Calculated properties

a single S adatom on Cu(111) | r2SCAN+rVV10 (remark: this method missed its lab check on barriers) | hopping diffusion barrier in the easiest direction: 0.159 eV
lone Ru adatom on Ru(0001) precovered with 0.25 ML of C | DFT-PBEsol (remark: not checked against measurements; the adatom is metastable, as it's lower once it enters or rearranges the surface; it may sink or react before it hops; the added element's arrangement is assumed) | hopping diffusion barrier in the easiest direction: 1.154 eV
single W adatom on W(110) with 25% of the surface-layer atoms replaced by Pd | r2SCAN+rVV10 (remark: not checked against measurements; the added element's arrangement is assumed) | hopping diffusion barrier in the easiest direction: 1.441 eV | barrier for exchange with a surface atom: 0.982 eV
a single Mo adatom on Mo(110) under 1.5% of biaxial compression | DFT-PBEsol (remark: not checked against measurements) | hopping diffusion barrier in the easiest direction: 0.592 eV